Computed values

| Formula | Symmetry | lab value | Method | Remark | Result |
|---|---|---|---|---|---|
| neodymium orthoantimonate | P21/c, No. 14 | - | DFT (r2SCAN) | 4f levels left out | hull distance 0.0 meV atom⁻¹; theoretical density 6.85 g/cm³; SOC-corrected formation energy -2.543 eV atom⁻¹ |
| CaHfO3 | R-3 | CaHfO3 (Pnma): formation enthalpy = -425.1 kcal/mol (298 K) | DFT (r2SCAN) | - | hull distance 31 meV atom⁻¹; E_coh 7.02 eV atom⁻¹; theoretical density 6.56 g/cm³; SOC-corrected formation energy -3.621 eV atom⁻¹ |